Within EAM (force field), PtPdCo4Ni2 (space group Pm) is found to have a cell volume per atom of 12.1 Å³ per atom.
Zn substituting for Sn in Zr5SnGe2 (space group Fmmm) (1 in 4) was studied in WC (remark: doubtful: it includes the strain energy of another functional's geometry), where its substitutional energy equals 1.65 eV.